Computed values

At the optB88-vdW//r²SCAN+rVV10 level, HfCl4 adsorbed on a full inhibitor layer of octylphosphonic acid (bound by OctPO3H2 + OH* → PC8H17O3* + H* + H2O; 5.0 per nm²), less one molecule per cell, on amorphous HfO$_2$ with 6.7×10¹⁴ OH/cm² (surface cell area 1.19 nm²) (remark: not checked against measurements; includes a rearrangement of the surface; one patch of a glass that a learned potential made; the reference layer relaxed to a lower form) shows an adsorption energy of the intact molecule, negative when bound of -1.49 eV.
According to optB88-vdW//r²SCAN+rVV10, the reaction Ru(tmm)(CO)3 → Ru(tmm)(CO)2* + CO* (Ru(tmm)(CO)3 = tricarbonyl(trimethylenemethane)ruthenium) at a full inhibitor layer of benzaldehyde (bound by benzaldehyde → benzaldehyde*; 2.2 per nm²), less one molecule per cell, on bare TiN(100) (1.78 nm² cell) (remark: not checked against measurements) has a ΔE$_{rxn}$ (separated reactants → adsorbed products) of -0.79 eV.
According to optB88-vdW//r²SCAN+rVV10, the reaction Ru(tmm)(CO)3 → Ru(tmm)(CO)2* + CO* (Ru(tmm)(CO)3 = tricarbonyl(trimethylenemethane)ruthenium) at a full inhibitor layer of benzoic acid (bound by PhCOOH → C7H5O2* + ½ H2; 1.9 per nm²) on pristine Ru(0001) (surface cell area 1.57 nm²) (remark: not checked against measurements; the inhibitors move aside, over an unknown barrier) has a ΔE$_{rxn}$ (separated reactants → adsorbed products) of -0.81 eV.
According to HSE06-D3(BJ)//r²SCAN+rVV10, the reaction Mo(CO)6 → Mo(CO)5* + CO on α-cristobalite SiO2(101) with 4.9 single silanols per nm² (1.63 nm² cell) (remark: not checked against measurements) has a ΔE$_{rxn}$ (separated reactants → adsorbed products) of 0.14 eV, a reaction energy from the separated reactants to the separated products of 0.34 eV and an energy cost of desorbing the volatile by-product of 0.20 eV.
At the transition-state theory on rev-vdW-DF2//r²SCAN+rVV10 level, the reaction HfCp(NMe2)3 → Hf(C5H5)(NMe2)2* + NMe2* (HfCp(NMe2)3 = (cyclopentadienyl)tris(dimethylamido)hafnium) at a full inhibitor layer of butyltrihydroxysilane (bound by Si(nBu)(OH)3 → SiC4H11O3* + ½ H2; 5.4 per nm²) on pristine Cu(111) (1.48 nm² surface unit cell, gas-phase pressure of 10 Pa) (remark: not checked against measurements; a surface atom is drawn up, over an unknown barrier; from a constrained structure, not a true saddle; its electronic state is in doubt; the reference layer relaxed to a lower form; with estimated vibrations) shows an Arrhenius activation energy E$_a$ with the adsorbed state as initial state, T = 250 °C of 3.40 eV, a log10[k(250 °C)/s⁻¹] for the adsorbed precursor state reacting of -23.0 and a log10 γ (γ = reaction probability per collision) at 250 °C of -38.6.
According to r²SCAN+rVV10, tricarbonyl(trimethylenemethane)ruthenium adsorbed on a full inhibitor layer of (dimethylamino)trimethylsilane (bound by SiMe3(NMe2) → SiC3H9* + C2H6N*; 1.2 per nm²), less one molecule per cell, on W(110), with half a layer of O in threefold hollows (2×1) (1.70 nm² cell) (remark: not checked against measurements) has an adsorption energy of the intact molecule, negative when bound of -0.79 eV.